Computed values

InGa3BP5 [R3m] by optPBE-vdW (remark: doubtful: the gap is so narrow that the bands may be inverted) → hole mass (harmonic mean over directions) 0.248 m_e
Ag2GaBSe3S [P1] by r²SCAN → hole mass (harmonic mean over directions) 0.760 m_e, highest zone-centre vibration of the computed cell 596.0 cm⁻¹, energy of mixing from Ag2GaBS4 and Ag2GaBSe4 in the I-4 structure 0.892 meV/atom